compound, symmetry, case, method, remark, result
wurtzite Ga0.75Sc0.25N doped with 2.08% In on the cation sites, -, "stress-free, Ga35Sc12InN48 SQS supercell, one configuration", r²SCAN+rVV10, -, average Born effective charge of N perpendicular to the c axis -2.78 e; average Born effective charge of N along the c axis -2.92 e
gaseous Si(tBu)Cl3, -, name: (tert-butyl)trichlorosilane, ωB97X-D3(BJ), -, distance from the silicon centre to a ligand carbon atom 1.863 Å; distance from the silicon centre to a ligand chlorine atom 2.039 Å; C–Si–Cl angle 111 deg; chlorine–silicon–chlorine angle 108 deg
zincblende Ge0.5Si0.5, "F-43m, no. 216", "I incorporated on the Ge sublattice, optimal growth conditions for doping, I at -1.06 eV and Ge at 0 eV on a chemical-potential scale where the pure elements are 0", r²SCAN with HSE06 band edges, an unsure finite-size correction; not checked against measurements, "E_f(q = +3, EF = E_VBM) 4.41 eV"
substitutional Ru on one Si site 1.5 Å below the Si-terminated IrSi(011) surface, -, axes chosen so that b < a < c, rev-vdW-DF2, "a whole plane shifted sideways, so it may depend on the slab's size", vertical position of Ru above the clean surface's outermost atoms -1.52 Å; Ru offset from the lattice site 0.43 Å; Ru–Si NN distance 2.41 Å; Ru–Ir NN distance 2.49 Å; Bader charge of the ruthenium atom 0.08 e; largest shift in a host atom's position 0.56 Å
amorphous oxide with a metal composition of In:Ga:Zn = 2:1:1, -, "O atom (neighbours Ga at 1.84 Å (which has 4 O), In at 2.15 Å (5 O), In at 2.16 Å (6 O); 3.11 Å from the defect) at an O vacancy holding one H (charge -1; as H on metal; the missing O was bonded to 2 In and 1 Ga; nearest metals Ga at 1.5 Å, In at 1.7 Å, In at 2.3 Å, Ga at 3.8 Å and In at 3.9 Å)", HSE06 ΔSCF on r²SCAN geometries, "not checked against measurements; a learned potential made the glass; metals trap two of the electrons, and in HSE06 such forms are almost never as stable as charge +1; without the cell's charged background, about 0.2 eV higher per unit of positive charge", ΔBE(O 1s) relative to the O mean in the defect-free film -0.23 eV
AlH2(acac) on Ni(111), -, acac: acetylacetonate, detailed balance with unit sticking on rev-vdW-DF2, "this method missed its lab check on binding energies; a bond is so stretched that an adsorbate may be little more than its pieces; a pose with a barely broken bond is lower; some starts fell apart, so it may be short-lived", log10 of the desorption rate constant in s⁻¹ at 200 °C -4.1; log10 of the desorption rate constant in s⁻¹ at 300 °C -0.1; log10 of the desorption rate constant in s⁻¹ at 400 °C 2.6
atomic H adsorbed on Ni/Si-terminated NiSi(010) (axes b < a < c), -, -, rev-vdW-DF2, -, sum of net atomic Bader charges over the adsorbate -0.63 e; ΔΦ (after minus before adsorption) at one adsorbate per 1.16 nm² 0.00 eV; highest harmonic wavenumber of the adsorbate 2013 cm⁻¹
a-HfO2/a-SiO2 between TiN(001) electrodes with 1.7 extra O atoms per nm², -, O atom (bonded to 1 Si at 1.65 Å and 2 Hf at 2.12 to 2.35 Å; bonded to the added Si; 4.4 Å into the amorphous HfO2 from the electrode's outer plane) at Si on Hf's site (3.4 Å into the amorphous HfO2 from the electrode's outer plane) in a stack, PBEsol ΔSCF on r²SCAN geometries, atoms' shifts narrowly missed their lab check; one small model of the interface; includes a wider rearrangement of the stack; the shift's zero is unsure by a few tenths of an eV, "O 1s core-level shift relative to the mean binding energy 3 to 5.5 Å from the metal in defect-free amorphous HfO2 0.46 eV; initial-state part of the O 1s XPS chemical shift, measured from the mean line position 3–5.5 Å away from the metal in amorphous HfO2 with the defect absent 0.03 eV; final-state binding-energy shift ΔE_final of O 1s w.r.t. the site average in pristine a-HfO2 at a distance of 3 to 5.5 Å from the metal 0.43 eV"
"aqueous conversion of [AsCl3] (trigonal pyramidal, singlet) to [AsCl3(H2O)] (seesaw, singlet)", -, water in the balanced reaction taken as liquid, PBE0-D3(BJ)/SMD//B3LYP-D4 with no outer waters, not checked against measurements, standard free energy change ΔG° at 25 °C 11.0 kJ/mol
lone Cu adatom on an octahedrally coordinated (1T) SnS2 monolayer, -, -, r²SCAN+rVV10, this method missed its lab check on barriers; may depend on the cell and k-mesh, activation energy for adatom hopping along the easiest direction 0.660 eV
"Mg-substituted SrHfO3 perovskite (1 Mg replacing Hf, 1 O vacancy, 8-f.u. cell)", -, "lowest-energy configuration found, zero stress, space group P1, pseudocubic axes a ≤ b ≤ c, single-domain response at 0 K and constant strain", PBEsol, the same calculation in r2SCAN+rVV10 missed its lab check, "smallest principal static dielectric constant εs,min 22.3; middle principal value of the diagonalised static permittivity tensor 26.8; largest principal component of the total (electronic + ionic) static dielectric tensor 30.0"
Ru(0001)-(2×2) with 0.25 ML of O in hcp sites, -, "surface Ru atom (bonded to 9 Ru, and to O and C of the adsorbate; 1.2 Å below the adsorbate-free surface's top heavy atom; one of 2 alike) beside reacted RuCpEt(CO)2 (split into C7H5O2Ru (on Ru) and C2H5 (on Ru)), at a coverage of 0.99/nm²", RPBE ΔSCF on r²SCAN+rVV10 geometries, "its lab check passed, but had no case like this; other products may be lower", "Ru 3d5/2 binding energy (referenced to the Fermi level, calibrated to one measured line) 279.80 eV; Ru 3d5/2 binding energy shift relative to the substrate peak -0.19 eV"